Calculated properties

clean ruthenium (0001) surface, reaction Hf(NEtMe)4 → C12H31HfN4* + H* (by C-H scission; Hf(NEtMe)4 = tetrakis(ethylmethylamido)hafnium) at a full inhibitor layer of trimethoxy(propyl)silane (bound by Si(nPr)(OMe)3 → SiC6H15O3* + ½ H2; 1.9 per nm²), slab cell with a surface area of 1.57 nm²; r²SCAN+rVV10 (remark: not checked against measurements; an unconfirmed saddle; the inhibitors move aside, over an unknown barrier); transition-state energy (relative to the separated reactants) 0.21 eV; activation barrier (from the adsorbed state) 1.12 eV; shift of the transition-state energy by the inhibitor (inhibited less uninhibited surface, each at its best site) 3.67 eV
TaBr5 adsorbate on Al-terminated Al3Ta(110) bearing 7.2 Br atoms nm⁻², lateral cell area: 1.4 nm²; rev-vdW-DF2 (remark: this method missed its lab check on clean surfaces; the surface itself rearranges; may include a further rebuilding of the surface); adsorption energy (negative if bound) -0.47 eV
clean tungsten (110) surface, tris(dimethylamino)silane adsorbed, slab cell with a surface area of 1.13 nm²; RPBE//r²SCAN+rVV10 (remark: not checked against measurements); molecular adsorption energy (negative if bound) 0.70 eV
the reaction RuCl4* + AlH2* → AlH2Cl* + RuCl3* on Al-terminated RuAl(100); optB88-vdW//rev-vdW-DF2 (remark: the same calculation in rev-vdW-DF2 missed its lab check); activation barrier from the separately adsorbed reactants 0.69 eV
gaseous [(GaBr3)2]⁻, doublet, rearranged, anion of: gallium tribromide dimer; ωB97X-D3(BJ); zero-point energy 0.157 eV; lowest harmonic wavenumber 16 cm-1; highest harmonic wavenumber 322 cm-1
amorphous In-Ga-Zn oxide (In:Ga:Zn = 2:3:1), O atom (bonded to 1 In and 2 Ga at 1.85 to 2.12 Å), defect-free, quenched sample 1; r2SCAN (remark: such values missed their lab check; a learned potential made the glass); quadrupole coupling C_Q of ¹⁷O 4.63 MHz; field-gradient asymmetry η 0.53
tetragonal (P42/nmc) Hf0.5Zr0.5O2 with Lu on 12.5% of the cation sites and Ta on 12.5% of the cation sites, stress-free, one quasi-random Hf12Zr12Lu4Ta4O64 cell; r²SCAN+rVV10; density 8.808 g/cm³; effective polar phonon frequency 223 cm-1
freestanding (111)-oriented HfO2 thin film 8 cation layers thick, cut from the ferroelectric orthorhombic Pca2_1 phase, polar axis: c, surface substitution: one O by 2 F, substitutions per face: 4, cell area: 45 Å²; r²SCAN+rVV10 (remark: not checked against measurements; includes the effect of the field from its faces' net charge); excess energy per surface area (mean of both faces, relative to the crystal and free HF and H2O at 0 K) -0.751 J/m²; energy relative to the bulk monoclinic (P21/c) phase and free HF and H2O at 0 K -86.8 meV per cation; energy change from the bare film (per O replaced by 2 F, taking up HF and giving off H2O, negative if favorable) -1.845 eV
P42/nmc-phase HfO2 with 6.25% Gd and 3.12% Si cation substitution, compensated by vacancies on 1.56% of the O sites, fully relaxed Hf29Gd2SiO63 supercell, one special quasi-random structure; r²SCAN+rVV10 (remark: the tetragonal cell is distorted, and is tetragonal only on average); volume per cation site 33.46 Å³
an isolated pair of neutral Si and Se atoms, lowest electronic state found, classical scattering by the repulsive part of the potential, by centre-of-mass energy; scalar-relativistic MP2 (remark: not checked against measurements); momentum-transfer cross section (at 100 eV) 3.43 Å²; momentum-transfer cross section (at 300 eV) 1.96 Å²; momentum-transfer cross section (at 1000 eV) 0.990 Å²; momentum-transfer cross section (at 3000 eV) 0.458 Å²
the gas-phase reaction SiH3CH2CHCH2 → CH2CHCH2 + SiH3; a collision-limit estimate on CCSD(T)//PBE0-D3(BJ) with Lindemann falloff (remark: not checked against measurements; the program warned about an electronic state); log10 of an upper bound on the rate constant in s⁻¹ (300 °C, in 100 Pa of N2) -9.4
Ruddlesden-Popper Sr3Ti2O7 with 4 Ca for Sr in 2 formula units, lowest arrangement found, stress-free, space group Cmc21, the ideal Ruddlesden-Popper cell's axes a ≤ b; r²SCAN+rVV10 (remark: not checked against measurements); lattice constant a 3.874 Å; lattice constant b 3.874 Å; lattice constant c 19.361 Å; volume per formula unit 145.26 Å³; mean bond angle at the anions that join octahedra 168.1 degrees; largest deviation of a cell angle from 90° 0.6 degrees
initially clean (0001) facet of α-phase Al2O3 with HCl adsorbed to a surface density of 10.2 × 10¹⁴ molecules/cm², reaction HCl(g) → HCl(surface, split or whole), A = 1.37 nm² per surface cell; RPBE//r²SCAN+rVV10 (remark: not checked against measurements; a rebuilt layer, which a real surface needn't reach); mean reaction energy (from zero up to this coverage) -0.79 eV; mean reaction energy (from 7.3 per nm² up to this coverage) 0.10 eV
am-InGaZnO4, O atom (bonded to 1 Ga and 2 Zn; 3.44 Å from the defect) at an O vacancy (charge 0; the missing O was bonded to 1 Ga and 2 Zn; nearest metals Zn at 1.8 Å, Zn at 2.4 Å, Ga at 3.5 Å, Zn at 3.6 Å and Zn at 3.6 Å); LAK on r²SCAN geometries (remark: such values missed their lab check; a learned potential made the glass; it may ionize in a larger cell; includes a lasting rearrangement of the glass); quadrupole coupling C_Q of ¹⁷O 2.68 MHz
gas-phase fragmentation [MoCl(CO)3]⁺ → [MoCl(CO)2]⁺ + CO; ωB97M-V//ωB97X-D3(BJ) (remark: not checked against measurements; a ground state's spin is unsure); dissociation energy at 0 K 1.33 eV
first intermediate in the aqueous cleavage of the Si-N bond of Si(NH2)2F-NHSiH3 (a cluster model of silicon nitride) by HF with H3O⁺, 3 further explicit waters, etchant at 1 mol/L, its parts already together, associative path; at this point: adduct; ωB97M-V/SMD//B3LYP-D4; Si-N Wiberg bond order (bond to the leaving group) 0.84; intrinsic atomic orbital charge on the central Si 1.90 e; intrinsic atomic orbital charge on the leaving N -1.18 e